Simulation summary

r²SCAN predicts that La₈CoRhAu₂ (P2/m, #10) has a field gradient Vzz (Au) of -23.3 ×10²¹ V/m², a field gradient's asymmetry (Au) of 0.09, a quadrupole coupling size (Au) of 308 MHz and a highest NQR line (Au) of 154 MHz.